Simulation summary

When the (110) surface of MoTi (Pm-3m) (6.6 Å film) is calculated with WC (remark: doubtful: it includes the strain energy of another functional's geometry), the surface energy per unit area is 2.44 J/m².
We ran optB88-vdW on the (100) surface of Mo4Re (C2/m) (6.4 Å film) (remark: doubtful: it includes the strain energy of another functional's geometry) and found that its surface energy per unit area is 3.37 J/m².
When the (0 0 1) face of CoFe (Imma) (7.9 Å thick layer) is calculated with EAM (force field), the surface energy per unit area is 1.77 J/m².
We ran SevenNet-0 (machine-learned potential) on the (110) surface of RuNiAl2 (P4/mmm) (10.5 Å film) and found that its surface energy per unit area is 1.72 J/m².
When the (001) surface of MgPb (C2/m) (10.7 Å film) is calculated with PET-OMat-S (machine-learned potential), the surface energy per unit area is 0.33 J/m².
We ran PET-MAD-S 1.6 (machine-learned potential) on the (112̄0) face of ordered Mo₀.₅W₀.₅N (P6̄m2) (8.5 Å thick layer) and found that its surface energy per unit area is 2.05 J/m².
When the (1 0 0) face of ZrTiN (Pmn2₁) (4.7 Å thick layer) is calculated with DFT-LDA, the surface energy per unit area is 2.66 J/m².
Measurements on TiO2 (rutile, P42/mnm) find a mean surface energy of 2.2 J/m² (surface enthalpy). We ran SCAN on the (1 0 0) face of titanium dioxide-B (5.8 Å thick layer) (remark: doubtful: it includes the strain energy of another functional's geometry) and found that its surface energy per unit area is 0.59 J/m².